First-principles data

kesterite Cu2ZnGeS4, (112) slab, terminated by S (out of 4 S), with Cu2ZnGe beneath, from the bulk band edges by HSE06 hybrid DFT → ionization potential 7.13 eV